First-principles data

monoclinic ZrO2 (P21/c), Mg on Zr's site next to Ta on Zr's site / r2SCAN (remark: the host may rearrange around Mg_Zr–Ta_Zr(+1)) / E_bind (Mg_Zr⁰ + Ta_Zr⁺ -> (Mg_Zr–Ta_Zr)⁺, positive means attraction) 0.13 eV
La2Ti2SiO9 (C2/m), V_Si / HSE06 / E(0/-) - E_VBM 1.93 eV / E_CBM - E(0/-) 2.32 eV
Li3NbO4 (I-43m), Mg on Li's site / r2SCAN with HSE06 band edges (remark: further charges may be stable) / number of singly occupied orbitals in the +1 charge state 0.00 / number of singly occupied orbitals in the 0 charge state 1
AgCu2AsS4 (I-42m), Mg on Cu's site / DD-RSH-CAM / E(+/0) - E_VBM 1.47 eV / E_CBM - E(+/0) 0.01 eV
ZnAl10O16 (R3m), Zn_Al, 3a site at x = 0, y = 0, z = 0.62, growth conditions giving the lowest defect formation energy / r2SCAN with HSE06 band edges (remark: further charges may be stable) / midgap formation energy -0.85 eV
orthorhombic kappa-gallium oxide / r2SCAN / hull distance 16 meV per atom / cohesive energy 4.91 eV per atom / mass density 6.13 g/cm³ [experimental value: Ga2O3 (α (corundum type), R-3c): density = 6.4762 g/cm³ (297 K, X-ray density); Ga2O3 (β, monoclinic, C2/m): cohesive energy = 4.9031 eV per atom (0 K)]
wurtzite AlN (P63mc), Ge on Al's site next to Zr on Al's site / PBE0 (remark: the host may rearrange around Ge_Al–Zr_Al(-2)) / E_bind (Ge_Al⁻ + Zr_Al⁻ -> (Ge_Al–Zr_Al)²⁻, positive means attraction) 1.28 eV
LiBaAs (P-6m2), H_i / HSE06 / E(+/-) - E_VBM 0.26 eV / E_CBM - E(+/-) 0.97 eV